AlCu4Zr (F-43m, No. 216), Sn substitutional on Al (Sn_{Al}), 1 in 4; optB88-vdW (remark: doubtful: it includes the strain energy of another functional's geometry); substitution energy 0.7 eV
SnMgO2 (Ama2, No. 40), (010) surface plane, 9.3 Å film; HSE; mean distance to the nearest neighbour 2.012 Å; distance between the film's outermost nuclei 7.514 Å; shortest distance between two atoms 1.947 Å